First-principles data

| Formula | Symmetry | System | Method | Remark | Average volume per atom [Å³/atom] |
|---|---|---|---|---|---|
| trigonal ordered PbSe0.5Te0.5 | P3m1 | - | MACE-MPA-0 (machine-learned potential) | - | 41.4 |
| rhombohedral ordered W0.5Mo0.5S2 | R3m | - | GFN1-xTB (tight binding) | doubtful: it relaxed to a cell whose proportions differ from the given one's by over 8% | 17.1 |
| tetragonal RuNiAl2 | P4/mmm | (110) biaxial strain, ε = -2% | GGA-PBEsol | - | 12.2 |
| orthorhombic Ta2NbWO8 | Imm2 | (001) biaxial strain, ε = +1.6% | GGA-PBEsol | - | 11.7 |